{"compound": "CaCoNi", "space_group": "Imma", "method": "r2SCAN", "mean Bader basin volume (Ca) [Å³]": 12.6, "mean Bader basin volume (Ni) [Å³]": 17.4, "mean Bader basin volume (Co) [Å³]": 16.7}
{"compound": "IrNi2Nb", "space_group": "Cmcm, no. 63", "method": "r2SCAN", "mean Bader basin volume (Nb) [Å³]": 11.8, "mean Bader basin volume (Ni) [Å³]": 11.3, "mean Bader basin volume (Ir) [Å³]": 17.8}
{"compound": "TaPdGa", "space_group": "I4mm", "method": "r2SCAN", "mean Bader basin volume (Ta) [Å³]": 15.5, "mean Bader basin volume (Pd) [Å³]": 17.3, "mean Bader basin volume (Ga) [Å³]": 13.5}
{"compound": "vacancy-ordered double perovskite cesium hexabromoplatinate(IV)", "space_group": "Fm-3m, no. 225", "method": "r2SCAN+rVV10", "mean Bader basin volume (Cs) [Å³]": 35.7, "mean Bader basin volume (Pt) [Å³]": 16.1, "mean Bader basin volume (Br) [Å³]": 34.7}
{"compound": "RbBCl3", "space_group": "Pnnm", "method": "r2SCAN+rVV10", "mean Bader basin volume (Rb) [Å³]": 26.8, "mean Bader basin volume (B) [Å³]": 4.4, "mean Bader basin volume (Cl) [Å³]": 29.8}
{"compound": "Pu4C2Br5", "space_group": "C2/m, no. 12", "method": "r2SCAN+rVV10", "mean Bader basin volume (Pu) [Å³]": 21.2, "mean Bader basin volume (C) [Å³]": 13.1, "mean Bader basin volume (Br) [Å³]": 32.3}
{"compound": "La6S5", "space_group": "C2/m, no. 12", "method": "r2SCAN+rVV10", "mean Bader basin volume (La) [Å³]": 26.2, "mean Bader basin volume (S) [Å³]": 27.9}
{"compound": "Zn11LaGe", "space_group": "C2/m, no. 12", "method": "r2SCAN", "mean Bader basin volume (La) [Å³]": 22.1, "mean Bader basin volume (Zn) [Å³]": 15.3, "mean Bader basin volume (Ge) [Å³]": 19.9}
{"compound": "BaBeF4", "space_group": "Pnma", "method": "r2SCAN", "mean Bader basin volume (Ba) [Å³]": 22.9, "mean Bader basin volume (Be) [Å³]": 1.3, "mean Bader basin volume (F) [Å³]": 14.5}
{"compound": "VNiSe4", "space_group": "Cm, no. 8", "method": "r2SCAN+rVV10", "mean Bader basin volume (Ni) [Å³]": 10.3, "mean Bader basin volume (V) [Å³]": 9.7, "mean Bader basin volume (Se) [Å³]": 24.6}
{"compound": "ScPb2NaCl8", "space_group": "P2/m, no. 10", "method": "r2SCAN+rVV10", "mean Bader basin volume (Na) [Å³]": 9.6, "mean Bader basin volume (Pb) [Å³]": 24.1, "mean Bader basin volume (Sc) [Å³]": 9.7, "mean Bader basin volume (Cl) [Å³]": 33.1}
{"compound": "InNi2Nb2", "space_group": "P4/mbm, no. 127", "method": "r2SCAN", "mean Bader basin volume (Nb) [Å³]": 14.6, "mean Bader basin volume (Ni) [Å³]": 14.6, "mean Bader basin volume (In) [Å³]": 18.8}
{"compound": "Ga2Cu8Mn", "space_group": "C2/m, no. 12", "method": "r2SCAN", "mean Bader basin volume (Mn) [Å³]": 11.2, "mean Bader basin volume (Cu) [Å³]": 12.3, "mean Bader basin volume (Ga) [Å³]": 13.0}
{"compound": "HfCs2BrCl5", "space_group": "I4mm, no. 107", "method": "r2SCAN+rVV10", "mean Bader basin volume (Cs) [Å³]": 36.2, "mean Bader basin volume (Hf) [Å³]": 11.5, "mean Bader basin volume (Br) [Å³]": 36.0, "mean Bader basin volume (Cl) [Å³]": 31.8}
{"compound": "MoPd6Sn", "space_group": "P4/mmm", "method": "r2SCAN", "mean Bader basin volume (Mo) [Å³]": 13.8, "mean Bader basin volume (Pd) [Å³]": 15.8, "mean Bader basin volume (Sn) [Å³]": 15.8}
{"compound": "K3Nb3O12B2", "space_group": "P31m, no. 157", "method": "r2SCAN", "mean Bader basin volume (K) [Å³]": 18.2, "mean Bader basin volume (Nb) [Å³]": 8.9, "mean Bader basin volume (B) [Å³]": 1.8, "mean Bader basin volume (O) [Å³]": 15.0}
{"compound": "Ta6BaCsCl18", "space_group": "P-31c, no. 163", "method": "r2SCAN+rVV10", "mean Bader basin volume (Cs) [Å³]": 38.9, "mean Bader basin volume (Ba) [Å³]": 27.8, "mean Bader basin volume (Ta) [Å³]": 13.6, "mean Bader basin volume (Cl) [Å³]": 27.9}
{"compound": "FeHfSi", "space_group": "Pnma, no. 62", "method": "r2SCAN", "mean Bader basin volume (Hf) [Å³]": 13.6, "mean Bader basin volume (Fe) [Å³]": 13.3, "mean Bader basin volume (Si) [Å³]": 17.8}
{"compound": "BiLi3S3", "space_group": "R-3, no. 148", "method": "r2SCAN", "mean Bader basin volume (Li) [Å³]": 3.7, "mean Bader basin volume (Bi) [Å³]": 22.0, "mean Bader basin volume (S) [Å³]": 36.3}
{"compound": "AlCrV", "space_group": "C2/m, no. 12", "method": "r2SCAN", "mean Bader basin volume (V) [Å³]": 12.8, "mean Bader basin volume (Cr) [Å³]": 15.3, "mean Bader basin volume (Al) [Å³]": 14.3}
{"compound": "AlGa2Te3", "space_group": "C2/m, no. 12", "method": "r2SCAN+rVV10", "mean Bader basin volume (Ga) [Å³]": 21.3, "mean Bader basin volume (Al) [Å³]": 9.2, "mean Bader basin volume (Te) [Å³]": 44.4}
{"compound": "Fe2BaP2", "space_group": "I4/mmm, no. 139", "method": "r2SCAN", "mean Bader basin volume (Ba) [Å³]": 25.5, "mean Bader basin volume (Fe) [Å³]": 12.1, "mean Bader basin volume (P) [Å³]": 23.4}
{"compound": "Pt4PdTe8", "space_group": "R-3m, no. 166", "method": "r2SCAN+rVV10", "mean Bader basin volume (Pd) [Å³]": 19.0, "mean Bader basin volume (Pt) [Å³]": 20.5, "mean Bader basin volume (Te) [Å³]": 29.7}
{"compound": "C22H22N4NiO4", "space_group": "P-1", "method": "r2SCAN+rVV10", "mean Bader basin volume (N) [Å³]": 17.8, "mean Bader basin volume (H) [Å³]": 6.6, "mean Bader basin volume (Ni) [Å³]": 8.8, "mean Bader basin volume (C) [Å³]": 10.2, "mean Bader basin volume (O) [Å³]": 13.8}